{"formula": "Al4CaLaNi2", "sg": "Amm2, orthorhombic", "xc": "r²SCAN", "mean net atomic charge of Ca from Bader analysis [e]": 1.35, "mean net atomic charge of La from Bader analysis [e]": 1.32, "mean net atomic charge of Ni from Bader analysis [e]": -2.91, "mean net atomic charge of Al from Bader analysis [e]": 0.79}
{"formula": "Pd3Sb2Sr", "sg": "C2/m, monoclinic", "xc": "r²SCAN", "PDOS(EF) of strontium 4d orbitals per eV per atom of Sr": 0.30, "PDOS(EF) of palladium 4d orbitals per eV per atom of Pd": 0.34, "PDOS(EF) of antimony 5s orbitals per eV per atom of Sb": 0.037, "PDOS(EF) of antimony 5p orbitals per eV per atom of Sb": 0.56}
{"formula": "PdTe3Zr", "sg": "P21/m, monoclinic", "xc": "r2SCAN+rVV10", "real permittivity ε′ at 633 nm": 5.6, "dielectric loss factor ε″ at 633 nm wavelength": 11}
{"formula": "La5AgAl4", "sg": "P4/mmm", "xc": "r²SCAN", "small-sphere absorption in water over the 400–700 nm range [μm²/μm³]": 15, "small-sphere absorption in water over the 700–1350 nm range [μm²/μm³]": 3.5}
{"formula": "Y5Rh2Ag", "sg": "I4/mcm", "xc": "r²SCAN", "imaginary part of the interband dielectric function at 0.5 eV": 65, "imaginary part of the interband dielectric function at 0.75 eV": 51, "imaginary part of the interband dielectric function at 1 eV": 45, "imaginary part of the interband dielectric function at 1.25 eV": 33, "imaginary part of the interband dielectric function at 1.5 eV": 23, "imaginary part of the interband dielectric function at 2 eV": 16}
{"formula": "O6RuTaZn", "sg": "P42nm, tetragonal", "xc": "r²SCAN", "m* of holes parallel to the (001) plane [mₑ]": 1.6, "mh* (∥ c) [mₑ]": 20}
{"formula": "SrZnOS", "sg": "Pnma", "xc": "r²SCAN", "compression modulus [GPa]": 66}
{"formula": "Ca2NpO6V", "sg": "P21/c, monoclinic", "xc": "r2SCAN+U", "V quadrupolar coupling constant CQ (absolute value) [MHz]": 8.48, "position of the highest-frequency peak in the vanadium NQR spectrum [MHz]": 1.80}
{"formula": "CuScTe2", "sg": "C2/m, monoclinic", "xc": "r2SCAN+rVV10 shifted to the HSE06 gap", "refractive index n (λ → ∞)": 3.55, "high-frequency dielectric constant": 12.6, "RI at 589 nm": 4.08, "long-wavelength refractive-index anisotropy": 0.085, "double refraction for 589 nm light": 0.884, "photon energy at which the direct absorption coefficient reaches 1 μm⁻¹ [eV]": 1.26}
{"formula": "VRh5", "sg": "Cmmm", "xc": "r²SCAN", "11 component of the elastic stiffness tensor in Voigt notation [GPa]": 418, "12 component of the elastic stiffness tensor in Voigt notation [GPa]": 206, "13 component of the elastic stiffness tensor in Voigt notation [GPa]": 210, "22 component of the elastic stiffness tensor in Voigt notation [GPa]": 433, "23 component of the elastic stiffness tensor in Voigt notation [GPa]": 189, "33 component of the elastic stiffness tensor in Voigt notation [GPa]": 426}
{"formula": "B2Be2CaFNaO6", "sg": "Cc, monoclinic", "xc": "r2SCAN shifted to the HSE06 gap", "photon energy at which the direct absorption coefficient reaches 1 μm⁻¹ [eV]": 7.50, "computed offset of the absorption onset above the band gap [eV]": 0.47, "photon energy at which the direct absorption coefficient reaches 10 μm⁻¹ [eV]": 8.57, "α_dir(589 nm) [per μm]": 0.00, "ideal solar cell efficiency for a 0.5 μm thick absorber with direct absorption only [%]": 0.0}
{"formula": "Ta3WMn4", "sg": "Pmmm", "xc": "r²SCAN", "mean Bader basin volume V_Bader of Ta [Å³]": 14.2, "mean Bader basin volume V_Bader of W [Å³]": 16.4, "mean Bader basin volume V_Bader of Mn [Å³]": 13.0}
{"formula": "Ca8In2SiN4", "sg": "Ibam", "xc": "r²SCAN", "mean net atomic charge of Ca from Bader analysis [e]": 1.35, "mean net atomic charge of In from Bader analysis [e]": -2.48, "mean net atomic charge of Si from Bader analysis [e]": 3.09, "mean net atomic charge of N from Bader analysis [e]": -2.23}
{"formula": "Ir2La3Zn4", "sg": "C2/m, monoclinic", "xc": "r²SCAN", "mean net atomic charge of La from Bader analysis [e]": 1.46, "mean net atomic charge of Ir from Bader analysis [e]": -1.61, "mean net atomic charge of Zn from Bader analysis [e]": -0.29}
{"formula": "Ag3Ca2Zn", "sg": "Cm, monoclinic", "xc": "r²SCAN", "ρλ product along the least favorable axis [×10⁻¹⁶ Ω m²]": 18.2}
{"formula": "AlN3Ti2V2", "sg": "P63/mmc, hexagonal", "xc": "r²SCAN", "ΔEf [eV atom⁻¹]": -1.43}
{"formula": "Mn5Mo5Si6", "sg": "Amm2, orthorhombic", "xc": "r²SCAN", "remark": "metallic, and in good metals electrons carry most of the heat", "ratio of bulk to shear moduli (K/G)": 1.68, "longitudinal sound velocity [km s⁻¹]": 6.79, "transverse elastic wave velocity vt [km s⁻¹]": 3.92, "average sound velocity [km s⁻¹]": 4.35, "Debye temp. [K]": 548, "lower limit of lattice thermal conductivity [W m⁻¹ K⁻¹]": 1.5}
{"formula": "Ir4Cu2B3", "sg": "Amm2", "xc": "r²SCAN", "real permittivity ε′ at 633 nm": 5.5, "dielectric loss factor ε″ at 633 nm wavelength": 17}
{"formula": "CsTe4Yb", "sg": "P4/nbm, tetragonal", "xc": "r2SCAN+rVV10", "mean net atomic charge of Cs from Bader analysis [e]": 0.77, "mean net atomic charge of Yb from Bader analysis [e]": 1.59, "mean net atomic charge of Te from Bader analysis [e]": -0.59}
{"formula": "BaK2Sb2Sn", "sg": "Pmc21, orthorhombic", "xc": "r2SCAN+rVV10", "hull distance [meV per atom]": 24, "cohesive energy [eV atom⁻¹]": 2.92, "density [g/cc]": 4.27, "heat of formation with spin-orbit effects included [eV atom⁻¹]": -0.731}
{"formula": "Sc6Pt2O", "sg": "P21/c", "xc": "r²SCAN", "mean atomic volume [Å³/atom]": 18.5}
{"formula": "PdCu4Ga4", "sg": "I4/mmm", "xc": "r²SCAN", "small-sphere absorption in water over the 400–700 nm range [μm²/μm³]": 15, "small-sphere absorption in water over the 700–1350 nm range [μm²/μm³]": 2.6}
{"formula": "CaGe2LaPd", "sg": "C2/m, monoclinic", "xc": "r²SCAN", "ΔEf [eV atom⁻¹]": -0.93}
{"formula": "C3Ta2Y2", "sg": "C2/m, monoclinic", "xc": "r²SCAN", "mean Bader basin volume V_Bader of Y [Å³]": 14.7, "mean Bader basin volume V_Bader of Ta [Å³]": 17.0, "mean Bader basin volume V_Bader of C [Å³]": 15.4}
{"formula": "Ca3GeSe4", "sg": "Pmm2", "xc": "r2SCAN+rVV10", "electron DOS effective mass [mₑ]": 0.87, "effective density of states for electrons at T = 300 K [cm⁻³]": 2.1e+19, "gap to the next-higher conduction band [eV]": 1.05, "hole effective mass [mₑ]": 0.55, "density of states effective mass of holes [mₑ]": 1.5, "NV (300 K) [cm⁻³]": 4.8e+19}
{"formula": "Br2Cl4Tl2U", "sg": "C2/m, monoclinic", "xc": "HSE06", "magnitude of the largest U magnetic moment within atomic spheres [μ_B]": 1.87}
{"formula": "BaSrAu", "sg": "P3m1", "xc": "r2SCAN+rVV10", "PDOS(EF) of barium 5d orbitals per eV per atom of Ba": 1.09, "PDOS(EF) of strontium 4d orbitals per eV per atom of Sr": 0.89, "PDOS(EF) of gold 5d orbitals per eV per atom of Au": 0.033}
{"formula": "Co3Ir", "sg": "Pm-3m, cubic", "xc": "r²SCAN", "PDOS(EF) of cobalt 3d orbitals per eV per atom of Co": 0.72, "PDOS(EF) of iridium 5d orbitals per eV per atom of Ir": 0.68}
{"formula": "Ni3Pt", "sg": "Pnma, orthorhombic", "xc": "r²SCAN", "density of states at the Fermi level [per eV per atom]": 0.73}
{"formula": "Ba2O12Pt3Sn", "sg": "Cm, monoclinic", "xc": "r²SCAN", "PDOS(EF) of barium 5d orbitals per eV per atom of Ba": 0.046, "PDOS(EF) of platinum 5d orbitals per eV per atom of Pt": 0.42, "PDOS(EF) of tin 5s orbitals per eV per atom of Sn": 0.006, "PDOS(EF) of tin 5p orbitals per eV per atom of Sn": 0.016, "PDOS(EF) of oxygen 2p orbitals per eV per atom of O": 0.27}
{"formula": "C10H5ClO3", "sg": "P-1, triclinic", "xc": "r2SCAN+rVV10 shifted to the HSE06 gap", "refractive index n (λ → ∞)": 1.84, "high-frequency dielectric constant": 3.37, "RI at 589 nm": 1.89, "long-wavelength refractive-index anisotropy": 0.558, "double refraction for 589 nm light": 0.630, "reciprocal dispersive power": 20}
{"formula": "CsRhCdH6", "sg": "P312", "xc": "r²SCAN", "mean atomic volume [Å³/atom]": 15.0}